Computed values

crystal & system & functional & remark & result \\
\hline
hydroxylated (101) surface of α-cristobalite SiO2, 4.9 OH nm⁻², all single silanols & reaction O-H* + Ni(dmamp)2 → O-Ni(dmamp)* + Hdmamp (first ligand exchange; dmamp = 1-dimethylamino-2-methyl-2-propoxo), 1.63 nm² surface cell & r2SCAN+rVV10 & not checked against measurements & precursor-state adsorption energy before reaction (negative = bound) -1.83 eV; net reaction energy including product desorption, from separated reactants to separated products -0.28 eV; reaction energy to the adsorbed product state, referenced to the separated reactants, before desorption -1.46 eV; energy needed to release the adsorbed product into the gas phase 1.18 eV \\
slab of Si(100)-(2×1) with one NH2 and one H bonded to every dimer, NH2 lining one side of the row and H the other & etch step (*Si)2(*SiH)Si(NH2) + HBr(g) → (*Si)2(*SiH)SiBr + NH3(g) (HBr replacing NH2), 1.18 nm² surface cell & r2SCAN+rVV10 & not checked against measurements; a proton is already shared or passed in the adsorbed state & adsorption energy of the pre-reaction complex (negative if exothermic) -1.07 eV \\
β-Si3N4(0001) functionalized with 6.0 NH2 and 6.0 NH per square nanometer & reaction N-H* + BF3 → N-BF2* + HF (first ligand exchange), 1.50 nm² supercell & HSE06-D3(BJ)//r2SCAN+rVV10 with a ωB97M-V cluster correction & not checked against measurements & energy of adsorption of the unreacted species (exothermic taken as negative) -1.41 eV; reaction energy after byproduct desorption, relative to the separated reactants 0.02 eV; ΔE_rxn from separated reactants to products still adsorbed on the surface -0.18 eV; energy change on desorption of the product molecule (adsorbed → gas) 0.19 eV \\
Ge(110), with one H on each top Ge atom & etch step (*Ge)(*GeH)2GeH + HCl(g) → (*GeH)2GeHCl + *GeH (HCl breaking the Ge-Ge back bond), 1.36 nm² cell & HSE06-D3(BJ)//r2SCAN+rVV10 with a ωB97M-V cluster correction & not checked against measurements & adsorption energy of the pre-reaction complex (negative if exothermic) -0.13 eV; energy of the product state with respect to the non-interacting reactants -0.05 eV \\
(0001) surface of α-Al2O3, hydroxylated with 15.3 bridging OH per nm² & reaction O-Ta(NtBu)(NEt2)2* + H2O → O-Ta(NtBu)(NEt2)(OH)* + HNEt2 (co-reactant's ligand exchange; following O-H* + Ta(NtBu)(NEt2)3 → O-Ta(NtBu)(NEt2)2* + HNEt2; the grafted Ta is bonded to one O and two OH of the surface), 1.37 nm² supercell & HSE06-D3(BJ)//r2SCAN+rVV10 & not checked against measurements; includes a rearrangement of the surface & energy of adsorption of the unreacted species (exothermic taken as negative) -0.74 eV \\
InN(10-10) surface without adsorbates & reaction C3H8(g) → CH(CH3)2* + H* (dissociative adsorption; CH(CH3)2 goes to the In atom and H to the N atom) at two top atoms that face each other across a trough (bare In and bare N), 1.61 nm² surface cell & rev-vdW-DF2//r2SCAN+rVV10 & not checked against measurements & precursor-state adsorption energy before reaction (negative = bound) -0.36 eV; overall reaction energy, from the separated reactants to the product -1.07 eV \\